compound, space group, system, method, remark, calculated energy gap [eV], lab value
tetragonal CaAg2Zn2, I4/mmm, "(100) facet, film 4.1 angstroms in thickness", HSE06 hybrid DFT, -, 0.00, -
orthorhombic Ca2Ni4Al3Ga, C222, -, HSE06 hybrid DFT, -, 0.00, -
BaZn2InSn, P4/nmm, "(100) surface, 9.3 Å film", vdW-DF-C09, -, 0.00, -
rhombohedral Sr4ZnHg3O8, R-3m, -, DFT (PBEsol), -, 2.32, -
monoclinic Ti3Si5Ge, C2, -, HISS, -, 0.00, -
triclinic CrGe2F6, P-1, "free-standing 2D crystal, 1-layer-thick film", HISS, -, 5.05, -
tetragonal Zn5SeTe4, I-4, -, B1WC, -, 2.06, -
WGeAs, C2/m, "(010) surface, 8.1 Å film", HSE06 hybrid DFT, -, 0.00, -
monoclinic Ca2AgGaN, P21/m, -, DFT (PBEsol), -, 0.00, -
monoclinic Mo4S2Te5Se, Pm, -, SCAN+rVV10, -, 0.82, -
monoclinic MgCd2Zn2S5, Cm, "(010) facet, film 7.9 angstroms in thickness", HSE06 hybrid DFT, -, 3.29, -
orthorhombic BaAu2GeS2Se2, P21212, -, r2SCAN meta-GGA, -, 1.13, -
CuNiO2, -, "(100)-oriented film, approximately 7 Å thick, indexed in the ordered unit cell, with Li on the outermost Cu sites", PBEsol+DMFT, -, 0.58, -
orthorhombic CPb3, Pmmn, -, HSE06 hybrid DFT, -, 0.00, -
rhombohedral sodium manganese trichloride, R-3, -, DFT (PBEsol), -, 2.04, -
RhSn4, P4/nbm, -, HSE12, -, 0.00, -
FrAuSe, Cmcm, -, sX-LDA, -, 1.99, -
orthorhombic Ba3CaRu4O12, Amm2, -, HSE06 hybrid DFT, -, 0.00, -
orthorhombic ZrCoGe, Pnma, "(010) facet, film 5.8 angstroms in thickness", r2SCAN+rVV10, -, 0.00, -
monoclinic As2S2Se, P21/c, "free-standing 2D crystal, 2L", HISS, -, 2.93, "bulk As2S2Se (amorphous): optical gap = 1.79 eV (298 K, glass; edge at 15% transmission, 0.178 cm thick (absorption about 8 cm-1), optical transmission)"
InAlGa3Sb5, Cm, -, evGW0@r2SCAN, -, 1.00, -
TiBi4, C2/c, "(001) surface, 4.5 Å film", r2SCAN meta-GGA, -, 0.00, -
orthorhombic PbFe2SnO6, Pmn21, "(110) facet, film 8.9 angstroms in thickness", rMS-RPBEl, not the ground state, 0.00, -
CoRhAs2, P21/m, "(010) surface, 7.0 Å film", WC, -, 0.00, -
NiGaO3, -, "(001)-oriented film, t_film ≈ 9 Å, surface ∥ parent {0001}_hex, Al replacing the outermost Ga", HSE06 hybrid DFT, -, 2.02, -
tetragonal gallium sesquiselenide, I41md, -, TASK, -, 3.07, Ga2Se3 (phase not stated): band gap = 2.0 eV
Ir3Rh5, P4/mmm, -, HSE06 hybrid DFT, -, 0.00, -
PoSe3, Im-3m, "(001) surface, 17.6 Å film", HSE06 hybrid DFT, -, 0.00, -
HfCu2Si2, I4/mmm, "(100) surface, 7.4 Å film", DFT-LDA, -, 0.00, -
orthorhombic Ga3Al2P5, Imm2, "(010) facet, film 9.6 angstroms in thickness", DFT-LDA, -, 0.93, -
monoclinic HfSn3S5Se3, Pm, -, optB88-vdW, -, 0.35, -
Y2Ni2Sn, -, "(010)-oriented film, ~11 Å thick, outermost Ni replaced by Pt", HSE06 hybrid DFT, -, 0.00, -